Simulation summary

According to DFT-PBEsol, the (001) Pd5AuAl6 surface [P2/m] (film thickness 19.5 Å) has a surface energy per unit area of 1.37 J/m^2.